Calculated properties

α-cristobalite SiO$_2$(101) surface with 4.9 single silanol groups per nm², band of the bend of OH bonded to Si (mixed with the Si-O stretch of OH bonded to Si; motion of the slab's own bonds; the lower in wavenumber of 2 such; 4 modes per cell) at the reacting site after the step O-H* + HfCp2Cl2 → O-Hf(C5H5)2Cl* + HCl, 1.6 nm² supercell
functional: r2SCAN+rVV10
remark: such values missed their lab check in r2SCAN+rVV10; the product may have lower forms
mean harmonic wavenumber weighted by IR intensity: 889 cm⁻¹

bare Mo(110) surface, band of the umbrella of CH3 bonded to In (one mode per cell) at the reacting site after the step InMe3 → InMe2* + Me*, 1.1 nm² supercell
functional: r2SCAN+rVV10
remark: such values missed their lab check in r2SCAN+rVV10; the product may have lower forms
harmonic vibrational wavenumber ν̃: 1155 cm⁻¹
harmonic vibrational frequency upon H-to-D isotopic substitution: 892 cm⁻¹

wurtzite gallium nitride, aluminum incorporated on the gallium sublattice (Al$_{Ga}$), charge 0, C3v symmetry, local vibrational mode: the 2nd highest of 2, in a phonon gap
functional: HSE06 at r2SCAN's lattice
remark: its lab check passed, but had no case like this
ω$_{harm}$: 389 cm⁻¹

bare Cu(110) surface, band of the rock of CH3 bonded to Si (the higher in wavenumber of 2 such; 3 modes per cell) at the reacting site after the step SiMe3(NMe2) → SiMe3* + NMe2*, 1.1 nm² supercell
functional: rev-vdW-DF2
remark: such values missed their lab check in r2SCAN+rVV10; the product may have lower forms
mean harmonic wavenumber weighted by IR intensity: 805 cm⁻¹

α-Al2O3 (R-3c), N on O's site next to N on O's site, charge +1, C1 symmetry, local vibrational mode: the only one, mainly a stretch of N-N
functional: RPBE at r2SCAN's lattice
remark: its lab check passed, but had no case like this
ω$_{harm}$: 956 cm⁻¹

2H-molybdenum disulfide (P6$_3$/mmc, No. 194), pair made of oxygen incorporated on the sulfur sublattice and titanium incorporated on the molybdenum sublattice (O$_{S}$–Ti$_{Mo}$), 2H polytype, at the measured lattice, charge -1, Cs symmetry, local vibrational mode: the highest of 3
functional: HSE06
ω$_{harm}$: 563 cm⁻¹

O/Ru(0001) at θ = 1/4 ML, hcp hollow sites, (2×2), band of the antisymmetric deformation of CH3 bonded to Pt (4 modes per cell) at the reacting site after the step Pt(MeCp)Me3 → Pt(MeCp)Me2* + Me*, 1.0 nm² supercell
functional: PBEsol
remark: such values missed their lab check in r2SCAN+rVV10; the product may have lower forms
mean harmonic wavenumber weighted by IR intensity: 1375 cm⁻¹

H-passivated Si(100)-2×1 surface made up of H–Si–Si–H dimers, band of the C-H stretch of CH bonded to two C (5 modes per cell) at the reacting site after the step Si-H* + SiPh(OMe)3 → Si-SiPh(OMe)2* + MeOH, 1.2 nm² supercell
functional: r2SCAN+rVV10
remark: the product may have lower forms
mean harmonic wavenumber weighted by IR intensity: 3165 cm⁻¹
anharmonic frequency (Morse estimate): 3038 cm⁻¹
harmonic vibrational frequency upon H-to-D isotopic substitution: 2344 cm⁻¹

clean β-Si$_3$N$_4$(0001) surface, band of the antisymmetric deformation of CH3 bonded to two Si (mixed with the antisymmetric deformation of CH3 bonded to N; the higher in wavenumber of 2 such; one mode per cell) at the reacting site after the step SiMe3(NMe2) → SiMe3* + NMe2*, 1.5 nm² supercell
functional: rev-vdW-DF2
remark: such values missed their lab check in r2SCAN+rVV10; the product may have lower forms
harmonic vibrational wavenumber ν̃: 1419 cm⁻¹

clean monoclinic HfO$_2$($\bar{1}$11) surface, band of the antisymmetric Hf-O stretch of O bonded to three Hf (mixed with the skeletal bend at Hf bonded to seven O; one mode per cell) at the reacting site before the step HfCl3* → HfCl2* + Cl* (earlier: HfCl4 dissociates at its bond to Cl), 1.3 nm² supercell
functional: PBEsol
remark: such values missed their lab check in r2SCAN+rVV10
harmonic vibrational wavenumber ν̃: 687 cm⁻¹

4H-silicon carbide, pair made of phosphorus incorporated on the silicon sublattice and a fluorine interstitial defect (P$_{Si}$–F$_{i}$), 4H polytype, charge 0, Cs symmetry, local vibrational mode: the highest of 2 found about its light atoms, mostly of atoms other than the defect's P and F, in a phonon gap
functional: HSE06 at r2SCAN's lattice
remark: its lab check passed, but had no case like this; further local modes may be missing
ω$_{harm}$: 713 cm⁻¹

Ge(110) slab with H atoms on the remaining surface sites, band of the bend of GeH bonded to three Ge (4 modes per cell) beside the reacting site before the step B2H6(g) → BH3* + BH3(g) (at two bonded surface atoms (bare Ge and bare Ge)), 1.4 nm² supercell
functional: rev-vdW-DF2
mean harmonic wavenumber weighted by IR intensity: 543 cm⁻¹